Calculated properties

formula	symmetry	method	ε(0)
CsKSc2O4	Pm	r²SCAN	19.0